Calculated properties

monoclinic SnScMgN3 in No. 9, C_{N} (next to 1 Mg, 2 Sc and 1 Sn), substitution level 1/24 by DFT (r2SCAN) -> net spin magnetisation per cell 1 μ_B, largest atomic spin magnetic moment 0.514 μ_B
trigonal Al5ScN6 in No. 156, neutral V_{Al} (site 4 of 5), 48-atom supercell by HLE17 -> net spin magnetisation per cell 3 μ_B, largest atomic spin magnetic moment 0.620 μ_B
cubic AlFe3 in No. 225, Au_{Fe} (next to 8 Fe), substitution level 1/24 by BEEF-vdW (remark: doubtful) -> net spin magnetisation per cell 48.21 μ_B
orthorhombic ZrCuScSe4 in No. 74, Ti_{Sc}, substitution level 1/4 by DFT (PBEsol) (remark: doubtful) -> net spin magnetisation per cell 0.296 μ_B, largest atomic spin magnetic moment 0.088 μ_B
2H-BaNiO3 in P63/mmc, Nb substituting for Ni, 1 in 6 by DFT (r2SCAN) -> net spin magnetisation per cell 1 μ_B, largest atomic spin magnetic moment 0.467 μ_B
tetragonal CuFe2Hf3 in No. 123, neutral Cu_{Fe}, 24-atom supercell by DFT (r2SCAN) (remark: doubtful) -> net spin magnetisation per cell 1.872 μ_B
rhombohedral GaInPAs in No. 160, neutral V_{P} (site 2 of 4), 48-atom supercell by vdW-DF-C09 (remark: doubtful: the moment doesn't fit the electron count, so bands are partly filled on this k-mesh) -> net spin magnetisation per cell 0.791 μ_B, largest atomic spin magnetic moment 0.167 μ_B
TiVCl6 in C2/m, Zr substituting for V, 1 in 4 by vdW-DF-cx -> net spin magnetisation per cell 1 μ_B, largest atomic spin magnetic moment 2.337 μ_B
BaTl2S2 in R-3m, Cd substituting for Tl, 1 in 14 by rVV10 -> net spin magnetisation per cell 1 μ_B, largest atomic spin magnetic moment 0.171 μ_B
α-AlF3, O_{F}, substitution level 1/24 by mBJ -> net spin magnetisation per cell 1 μ_B, largest atomic spin magnetic moment 0.794 μ_B
orthorhombic BiSrLi in No. 62, neutral V_{Bi}, 24-atom supercell by MVS -> net spin magnetisation per cell 1.002 μ_B, largest atomic spin magnetic moment 0.028 μ_B
cubic RuYKH6 in No. 216, Ba_{K}, substitution level 1/8 by DFT (LDA) (remark: doubtful) -> net spin magnetisation per cell 0.020 μ_B, largest atomic spin magnetic moment 0.001 μ_B
monoclinic CuTl2AsO4 in No. 4, Si_{As}, substitution level 1/4 by DFT (PBEsol) -> net spin magnetisation per cell 1 μ_B, largest atomic spin magnetic moment 0.351 μ_B
orthorhombic Cu3MnSr2Ge4 in No. 21, Y_{Sr}, substitution level 1/6 by DFT (r2SCAN) (remark: doubtful) -> net spin magnetisation per cell 10.5 μ_B
monoclinic Zn3AsCl3 in No. 6, Sn_{As}, substitution level 1/4 by DFT (LDA) (remark: doubtful) -> net spin magnetisation per cell 0.321 μ_B, largest atomic spin magnetic moment 0.114 μ_B
CoAl11 in P-3m1, Ga substituting for Co, 1 in 4 by DFT (r2SCAN) (remark: doubtful) -> net spin magnetisation per cell 1.682 μ_B
Li2HOCl in P4mm, neutral Cl vacancy, 40-atom cell by DFT (LDA) -> net spin magnetisation per cell 1.002 μ_B, largest atomic spin magnetic moment 0.014 μ_B
tetragonal NiKFr2F6 in No. 139, neutral Ni_{i}, 30-atom supercell by DFT (r2SCAN) (remark: doubtful: the moment doesn't fit the electron count, so bands are partly filled on this k-mesh) -> net spin magnetisation per cell 6.755 μ_B, largest atomic spin magnetic moment 1.756 μ_B
Mg2SiO4 in P-3m1, Be substituting for Si, 1 in 6 by DFT (PBEsol) -> net spin magnetisation per cell 2 μ_B, largest atomic spin magnetic moment 0.400 μ_B
tetragonal ScYAs2O8 in No. 119, neutral H_{i}, 36-atom supercell by HLE17 -> net spin magnetisation per cell 1 μ_B, largest atomic spin magnetic moment 0.245 μ_B
6H-FeBaO3, neutral V_{O} (site 2 of 2), 30-atom supercell by hybrid DFT (HSE06) (remark: doubtful: the cells may be in different spin or electronic states, so their differences needn't come from the stated change) -> net spin magnetisation per cell 20 μ_B, largest atomic spin magnetic moment 4.058 μ_B
3R beta-CuCNS in No. 160, Te_{Cu}, substitution level 1/8 by DFT (r2SCAN) -> net spin magnetisation per cell 1 μ_B
triclinic Cu2MgP2O8 in No. 1, neutral V_{Cu} (site 2 of 2), 26-atom supercell by DFT (r2SCAN) -> net spin magnetisation per cell 1 μ_B, largest atomic spin magnetic moment 0.831 μ_B
tetragonal InAgTe2 in No. 122, Ti_{Ag}, substitution level 1/8 by DFT (r2SCAN) (remark: doubtful: the moment doesn't fit the electron count, so bands are partly filled on this k-mesh) -> net spin magnetisation per cell 2.277 μ_B, largest atomic spin magnetic moment 1.608 μ_B
α-MoO3, Pd_{Mo}, x_Pd = 12.5% by rVV10 (remark: doubtful: the cell isn't fully relaxed) -> net spin magnetisation per cell 2 μ_B, largest atomic spin magnetic moment 0.839 μ_B
monoclinic Al2In4NP5 in No. 6, Si_{P} (site 4 of 5), substitution level 1/10 by DFT (PBEsol) (remark: doubtful: the moment doesn't fit the electron count, so bands are partly filled on this k-mesh) -> net spin magnetisation per cell 0.629 μ_B, largest atomic spin magnetic moment 0.138 μ_B
cubic BaSi2 in No. 212, Co_{Si}, substitution level 1/32 by DFT (PBEsol) (remark: doubtful: the moment doesn't fit the electron count, so bands are partly filled on this k-mesh) -> net spin magnetisation per cell 0.505 μ_B, largest atomic spin magnetic moment 0.195 μ_B
tetragonal MnSr2Te2F2 in No. 115, Bi_{Mn}, substitution level 1/4 by DFT (PBEsol) -> net spin magnetisation per cell 4 μ_B, largest atomic spin magnetic moment 4.095 μ_B
orthorhombic Pb3O4 in No. 55, Co_{Pb} (site 1 of 2), substitution level 1/12 by r²SCAN+rVV10 -> net spin magnetisation per cell 1 μ_B, largest atomic spin magnetic moment 0.872 μ_B
Nb3MnS6 in P6322, Cu substituting for Mn, 1 in 4 by hybrid DFT (HSE06) -> net spin magnetisation per cell 13.56 μ_B, largest atomic spin magnetic moment 4.410 μ_B
AcScO3 in Imma, Sr substituting for Ac, 1 in 8 by DFT (PBEsol) (remark: doubtful: the moment doesn't fit the electron count, so bands are partly filled on this k-mesh) -> net spin magnetisation per cell 0.774 μ_B, largest atomic spin magnetic moment 0.058 μ_B
orthorhombic GeO2 in No. 40, Bi_{Ge}, substitution level 1/12 by DFT (r2SCAN) -> net spin magnetisation per cell 1 μ_B, largest atomic spin magnetic moment 0.299 μ_B